Simulation summary

crystal, space group, functional, remark, result, measured
IrPTe, No. 31, LDA, doubtful: the gap is so narrow that the bands may be inverted, hole effective mass (harmonic mean over directions) 0.272 m0, -
Ca2LaInSeS3, No. 6, HSE06, -, hole effective mass (harmonic mean over directions) 0.474 m0; ΔH_mix relative to Ca2LaInSe4 (P2/m) and Ca2LaInS4 (P2/m) 1.100 meV per atom, -
ordered CuIn0.5Al0.5SSe, No. 5, PBEsol, -, hole effective mass (harmonic mean over directions) 0.275 m0, -
fluorite CaF2, -, PBEsol, -, hole effective mass (harmonic mean over directions) 1.906 m0; arithmetic mean of the Voigt and Reuss shear moduli 42.11 GPa; Hill-averaged Young's modulus 108.8 GPa; elastic stiffness coefficient c11 166.7 GPa; elastic stiffness coefficient c12 47.52 GPa; elastic stiffness coefficient c44 33.28 GPa, "shear modulus = 42.74 GPa (fluorite, 298 K, Hill average of single-crystal constants, pulse ultrasonic), Young's modulus = 111 GPa (polycrystal, conventional grain size), C11 = 171.2 GPa, C12 = 46 GPa (293 K), C44 = 33.9 GPa (293 K)"
Ca2MgO3, P-3m1, TASK, -, hole effective mass (harmonic mean over directions) 1.045 m0, -
Y2STe2, No. 160, r²SCAN+D3(BJ), -, hole effective mass (harmonic mean over directions) 0.474 m0, -
ordered In0.25Al0.75As0.75Sb0.25, No. 8, PBEsol, -, hole effective mass (harmonic mean over directions) 0.161 m0; arithmetic mean of the Voigt and Reuss shear moduli 32.96 GPa; Hill-averaged Young's modulus 84.13 GPa; ν_H 0.276; Vickers hardness predicted by an empirical model 4.977 GPa, -
Mg2ZnAl3Sb3Te3, No. 8, WC, -, hole effective mass (harmonic mean over directions) 0.199 m0; ΔH_mix relative to ZnAlSbTe (R3m) and MgAlSbTe (R3m) 1.166 meV per atom, -
Ba2SrCaTi4O12, I4mm, r²SCAN+rVV10, doubtful, hole effective mass (harmonic mean over directions) 1.282 m0, -
α-Bi2Te3, -, rev-vdW-DF2, doubtful: the gap is so narrow that the bands may be inverted, hole effective mass (harmonic mean over directions) 0.084 m0, hole mass = 0.21 m_e (300 K)
MgS2C2O6F6, No. 148, LAK, doubtful, hole effective mass (harmonic mean over directions) 8.301 m0, -
BiSO, I4/mmm, PBEsol, doubtful: the gap is so narrow that the bands may be inverted, hole effective mass (harmonic mean over directions) 0.256 m0, -